Calculated properties

calcite CaCO3 (R-3c) was studied in r²SCAN, where its density equals 2.72 g/cm³ and its energy above competing phases equals -221 meV/atom. Measurements on it find a density of 2.7 g/cm³ (calcite).